Simulation summary

hexagonal intermetallic Ag3In(11-20) surface (P-6m2) (4.6 Å thick film) was studied in r2SCAN+SOC (remark: doubtful: it includes the strain energy of another functional's geometry), where its surface energy equals 0.81 J/m².

bcc Ta(111) surface (6.7 Å thick film) was studied in LDA, where its surface energy equals 3.10 J/m². Measurements on Ta (bcc, Im-3m) find a mean surface energy of 2.9 J/m² (value for 0 K).

The (11-20) surface of In4AlP2As3 (R3m) (4.2 Å film) was studied in GGA-PBE, where its surface energy equals 0.39 J/m².

Within GGA-PBE, tetragonal intermetallic TiCoNiAl(110) surface (P4mm) (4.1 Å thick film) (remark: doubtful: it includes the strain energy of another functional's geometry) is found to have a surface energy of 1.77 J/m².